According to r2SCAN, CaAuZn2Al [Imm2] has an occupation n_5d per Au atom of 9.7, an occupied Au 5d band centre relative to EF of -5.20 eV, an occupation n_3d per Zn atom of 10, an occupied Zn 3d band centre relative to EF of -7.52 eV, an occupation n_3p per Al atom of 3.1 and an occupied Al 3p band centre relative to EF of -3.01 eV.
At the r2SCAN level, CoAu4Zn5 [P4/mmm] shows an occupation n_3d per Co atom of 8.0, an occupied Co 3d band centre relative to EF of -2.24 eV, an occupation n_5d per Au atom of 9.8, an occupied Au 5d band centre relative to EF of -5.17 eV, an occupation n_3d per Zn atom of 10 and an occupied Zn 3d band centre relative to EF of -7.82 eV.
According to r2SCAN, Ti4CrAu3 [P4/mmm] has an occupation n_3d per Ti atom of 2.9, an occupied Ti 3d band centre relative to EF of -1.72 eV, an occupation n_3d per Cr atom of 5.2, an occupied Cr 3d band centre relative to EF of -1.74 eV, an occupation n_5d per Au atom of 9.6 and an occupied Au 5d band centre relative to EF of -5.27 eV.
According to r2SCAN, BaRhCu [P-6m2] has an occupation n_5p per Ba atom of 6.0, an occupied Ba 5p band centre relative to EF of -13.15 eV, an occupation n_4d per Rh atom of 8.9, an occupied Rh 4d band centre relative to EF of -1.49 eV, an occupation n_3d per Cu atom of 9.7 and an occupied Cu 3d band centre relative to EF of -2.84 eV.
According to r2SCAN, SrAuZnGa2 [I-4m2] has an occupation n_5d per Au atom of 9.6, an occupied Au 5d band centre relative to EF of -4.95 eV, an occupation n_3d per Zn atom of 10, an occupied Zn 3d band centre relative to EF of -7.45 eV, an occupation n_4s per Ga atom of 1.4 and an occupied Ga 4s band centre relative to EF of -6.42 eV.
According to r2SCAN, MnPd3Sb [P4/mmm] has an occupation n_5p per Sb atom of 3.5 and an occupied Sb 5p band centre relative to EF of -4.34 eV.
At the r2SCAN level, HfTa4Fe5 [P4/mmm] shows an occupation n_5d per Hf atom of 3.2, an occupied Hf 5d band centre relative to EF of -2.43 eV, an occupation n_5d per Ta atom of 4.0, an occupied Ta 5d band centre relative to EF of -2.81 eV, an occupation n_3d per Fe atom of 6.9 and an occupied Fe 3d band centre relative to EF of -2.05 eV.
At the r²SCAN+rVV10 level, C20H30MnN16O4S2 [P-1] shows an occupation n_2p per N atom of 3.0, a centroid of the occupied N 2p PDOS (E_VBM = 0) of -5.60 eV, an occupation n_1s per H atom of 0.7, a centroid of the occupied H 1s PDOS (E_VBM = 0) of -6.99 eV, an occupation n_3p per S atom of 4.3 and a centroid of the occupied S 3p PDOS (E_VBM = 0) of -2.79 eV.